Computed values

| Crystal | System | Method | Remark | Result |
|---|---|---|---|---|
| a-SiO2 with a surface OH coverage of 4.1 per nm² | trimethylaluminium adsorbed on a full inhibitor layer of acetic acid (bound by AcOH + OH* → C2H3O2* + H2O; 3.4 per nm²), less one molecule per cell,, 1.45 nm² periodic slab, gas held at 10 Pa | transition-state theory on rev-vdW-DF2//r²SCAN+rVV10 | not checked against measurements; one patch of a glass that a learned potential made; the slab has a lower form; with estimated vibrations | log10 of the equilibrium fractional coverage by the intact molecule at 250 °C, ignoring reactions -5.1 |
| clean Ru(0001) surface | RuO4 adsorbed on a full inhibitor layer of aniline (bound by aniline → C6H6N* + ½ H2; 1.9 per nm²), 1.57 nm² periodic slab, gas held at 10 Pa | transition-state theory on r²SCAN+rVV10 | not checked against measurements; with estimated vibrations | log10 of the equilibrium fractional coverage by the intact molecule at 250 °C, ignoring reactions 0.0 |
| amorphous Si3N4 with 4.3 NH2 and 4.3 NH per nm² | tricarbonyl(trimethylenemethane)ruthenium adsorbed, 1.16 nm² cell, gas at 10 Pa | transition-state theory on HSE06-D3(BJ)//r²SCAN+rVV10 | not checked against measurements; one patch of a glass that a learned potential made; the slab has a lower form | log10 of the equilibrium fractional coverage by the intact molecule at 250 °C, ignoring reactions -6.6 |
| a-HfO2 with a surface OH coverage of 6.7 per nm² | bis(2,4-dimethylpentadienyl)ruthenium adsorbed, 1.19 nm² periodic slab, gas held at 10 Pa | transition-state theory on r²SCAN+rVV10 | not checked against measurements; one patch of a glass that a learned potential made | log10 of the equilibrium fractional coverage by the intact molecule at 250 °C, ignoring reactions -0.7 |
| clean W(110) surface | H2 adsorbed on a full inhibitor layer of acetic acid (bound by AcOH → C2H3O2* + ½ H2; 7.4 per nm²), 1.48 nm² periodic slab, gas held at 10 Pa | transition-state theory on rev-vdW-DF2//r²SCAN+rVV10 | r2SCAN+rVV10 missed its lab check on layers' densities and losses | log10 of the equilibrium fractional coverage by the intact molecule at 250 °C, ignoring reactions -7.3 |
| a-Al2O3 with a surface OH coverage of 7.2 per nm² | MoCl5 adsorbed on a full inhibitor layer of phenol (bound by phenol + OH* → C6H5O* + H2O; 3.6 per nm²), less one molecule per cell,, 1.11 nm² periodic slab, gas held at 10 Pa | transition-state theory on r²SCAN+rVV10 | not checked against measurements; one patch of a glass that a learned potential made; the slab has a lower form; with estimated vibrations | log10 of the equilibrium fractional coverage by the intact molecule at 400 °C, ignoring reactions -3.8 |